DFT results

Formula & Symmetry & System & Theory & Remark & Result \\
\hline
amorphous 5:1:6 indium-gallium-zinc oxide & - & O atom (of a hydroxyl; neighbours Zn at 1.99 Å (which has 5 O), Zn at 2.05 Å (4 O); H at 0.969 Å; 0.97 Å from the defect) at interstitial H (charge -1; as a hydroxyl; nearest metals Zn at 2.3 Å, Zn at 2.4 Å, Zn at 2.5 Å, In at 2.5 Å and Zn at 2.8 Å) & HSE06 on r²SCAN geometries & such values missed their lab check; a learned potential made the glass; it may ionize in a larger cell; metals trap two of the electrons, and in HSE06 such forms are almost never as stable as charge +1 & ¹⁷O C_Q -6.38 MHz; ηQ 0.65 \\
Al(iPr-amd)(C2H5)* → Al(C2H5)* + iPr-amd* on Al-terminated NiAl(100) & - & iPr-amd: N,N'-diisopropylacetamidinate & optB88-vdW//rev-vdW-DF2 & the same calculation in rev-vdW-DF2 missed its lab check; DFT didn't follow the whole path & activation energy from the adsorbed reactant 0.96 eV \\
polar orthorhombic ZrO2 (space group 29) with cation-site Tb at 12.5% and compensating O vacancies on 3.12% of the O sublattice & - & no applied stress, random alloy modelled by one Zr28Tb4O62 SQS, single-domain, axis convention: 1 the longest axis, 3 parallel to P on the fluorite-referenced branch & hybrid DFT (HSE06) & not checked against measurements; a more distorted form of the stress-free polar phase is lower & stiffness matrix element C44 72 GPa; stiffness matrix element C55 62 GPa; stiffness matrix element C66 95 GPa \\
Pca21-phase Hf0.5Zr0.5O2 doped with 3.12% Al and 3.12% Gd (cation-site basis) and containing 1.56% compensating O vacancies (O-site basis) & - & all stresses relaxed to zero, one SQS model Hf15Zr15AlGdO63, homogeneous (not domain-wall) switching with polar and spacer layers swapped & r²SCAN+rVV10 & this method missed its lab check; another path to the same state is lower; real films switch at far lower fields & Ec,int from the path's maximum slope, forward direction 15.4 MV/cm; Ec,int from the path's maximum slope, backward direction 9.9 MV/cm \\
HfO2 & Pca21 & La on Hf's site, charge +1, spin 1, about C1 symmetry, nucleus: La with 8 O at 2.28 to 3.03 Å, part of the defect, 4.7 Å from the atom with the most spin & DD-PBE0 on HSE06 geometries & a lower, rearranged state exists; the defect's images may have set the spin's place; the electron may be partly the host's own; the isotropic part lacks core polarization & ¹³⁹La isotropic hyperfine coupling constant 67.3 MHz; lanthanum-139 axial hyperfine parameter b (with A∥ = a + 2b) 22.3 MHz \\
diamond-cubic Ge & Fd-3m & In on Ge's site next to a vacancy of Ge, at the measured lattice, charge -2, spin 1/2, about C2h symmetry, nucleus: Ge with 3 Ge at 2.46 to 2.49 Å and 1 In at 2.83 Å, 3.74 Å from the atom with the most spin, mean of 2 alike & hybrid DFT (HSE06) & probably depends on the cell's size; sensitive to the k-mesh; rough, as it's sensitive to the k-mesh; the isotropic part lacks core polarization & smallest-magnitude principal value of the ⁷³Ge hyperfine tensor 9.27 MHz; ⁷³Ge hyperfine principal value A2 (ordered by magnitude) 9.34 MHz; principal component of A(⁷³Ge) with the largest absolute value 9.77 MHz \\
GaN(0001) at θ(F) = 0.75 ML with respect to top-layer Ga & - & ligand transfer F* + TiCl4 → Cl* + TiFCl3, which hands Cl to a top Ga atom (originally bonded to 3 N and 3 F), lateral cell area of 1.40 nm² & r²SCAN+rVV10 & this method missed its lab check on barriers; a higher saddle may lie on the way; a lower path may exist; other bonds change too; the polar slab has an unscreened field; the saddle may be that of another motion & activation energy from the adsorbed state 0.61 eV; transition state energy with respect to the separated reactants -1.98 eV; reverse barrier from the adsorbed products 0.08 eV \\
a single Ta adatom at a B step (with a triangular microfacet) of Zn(0001) & - & - & RPBE & the same calculation in r2SCAN+rVV10 missed its lab check on barriers & Ea for hopping on the upper terrace 1.206 eV \\
gas-phase abstraction Ir(EtCp)(CO)2 + Cl → Ir(cyclo[C(CH2CH2)CHCHCHCH])(CO)2 + HCl & - & - & ωB97M-V//ωB97X-D3(BJ) & - & transmission coefficient κ (Eckart tunneling, highest TS, 100 °C) 1; transmission coefficient κ (Eckart tunneling, highest TS, 200 °C) 1; transmission coefficient κ (Eckart tunneling, highest TS, 300 °C) 1; transmission coefficient κ (Eckart tunneling, highest TS, 400 °C) 1 \\
bare Al(111) surface & - & F atom (bonded to C; one of 2 alike) of intact adsorbed CF2, surface coverage 0.91 nm⁻² & r²SCAN on r²SCAN+rVV10 geometries & at best metastable, as a reacted form is lower & atoms-in-molecules (AIM) charge on F in the ground state -0.68 e; Bader charge of F with the core hole (hole charge included) 0.01 e; screening electrons gained by the adsorbate with the core hole (Bader count, which overstates charge transfer) 0.61 \\
amorphous In-Zn-O with In:Zn = 1:2 & - & O atom (bonded to 2 In and 2 Zn; 2.78 Å from the defect) at an O vacancy (charge +2; the missing O was bonded to 2 In and 2 Zn; nearest metals In at 2.4 Å, Zn at 2.5 Å, Zn at 2.7 Å, In at 2.8 Å and Zn at 2.9 Å) & DFT (r2SCAN) & not checked against measurements; a learned potential made the glass; includes a lasting rearrangement of the glass; without the cell's charged background, about 0.2 eV higher per unit of positive charge; with the core hole its sign may differ & initial-state chemical shift of the O 1s binding energy from its mean in the defect-free film 0.93 eV; initial-state O 1s core-level shift (CLS) from the same atom's binding energy in the pristine structure 0.59 eV \\
4H-SiC & - & C_{Si}-F_{i} pair, at a hexagonal (h) Si lattice site, total spin moment 1 μB in the 0 charge state and 0 μB in the -1 charge state, a metastable rather than ground state in the -1 charge state & DD-r²SCAN & one charge is never the lowest (negative U); the pair isn't bound at some charges & (0/1−) level relative to the valence band maximum 3.07 eV; (0/1−) level's depth below the conduction band minimum 0.43 eV \\
cubic W & Pm-3n & A15-type structure, tensile axis [110], uniaxial stress state & DFT (r2SCAN) & past the first instability in r2SCAN & d(W–W) (most elongated W–W bond, tensile strain ε = 17.5%) 3.239 Å; d(W–W) (most elongated W–W bond, tensile strain ε = 20%) 3.287 Å; d(W–W) (most elongated W–W bond, tensile strain ε = 22.5%) 3.332 Å; d(W–W) (most elongated W–W bond, tensile strain ε = 25%) 3.373 Å \\
SiH3SiHSiH3 adsorbate on RhSi(011) in the MnP structure type (axis setting b < a < c), Si-terminated and precovered with 12.6 Si atoms per nm² & - & simulation cell of 1.58 nm² in the surface plane & optB88-vdW//rev-vdW-DF2 & the same calculation in rev-vdW-DF2 missed its lab check on clean surfaces; the search may have missed a lower arrangement of the layer & reaction energy of formation from gaseous SiH4 and gaseous H2 -0.93 eV \\
amorphous Ga-Zn-O with Ga:Zn = 1:5 & - & O atom (bonded to 4 Zn at 1.93 to 2.01 Å), quenched, defect-free, sample ID 3 & r²SCAN with semicore states & such values missed their lab check; a learned potential made the glass & ¹⁷O C_Q 2.64 MHz \\
protonolysis reaction Ga(C2H5)F2(g) + HF(g) → GaF3(g) + C2H6(g) & - & - & ωB97M-V//ωB97X-D3(BJ) & - & transmission coefficient κ (Eckart tunneling, highest TS, 100 °C) 2.6; transmission coefficient κ (Eckart tunneling, highest TS, 200 °C) 1.8; transmission coefficient κ (Eckart tunneling, highest TS, 300 °C) 1.5; transmission coefficient κ (Eckart tunneling, highest TS, 400 °C) 1.3 \\